Q: What does r²SCAN+rVV10 give for the lanthanum ditelluride (001) surface (Pma2)?
A: The surface formation energy is 0.54 J m⁻².

Task: estimate the r2SCAN result for Mo₆ZnSi (molybdenum zinc silicide) (Pm3̄).
Answer: clean-limit λ_L (r2SCAN, SOC-corrected where applicable) 52 nm, intrinsic coherence length ξ_0 (r²SCAN, SOC-corrected where applicable) 979 nm, λ × mean-squared phonon energy from r2SCAN (SOC correction included, if any) 270 meV² and ω_log (r2SCAN, with any SOC correction) 24.0 meV

Task: estimate the r2SCAN result for ScPt₂Si (scandium platinum silicide) (Pnma).
Answer: atomic volume 16.0 Å^3/atom

Q: What does r2SCAN give for the Cd₂Ge₂AsP₃ (100) surface (C2)?
A: The surface formation energy is 0.76 J m⁻².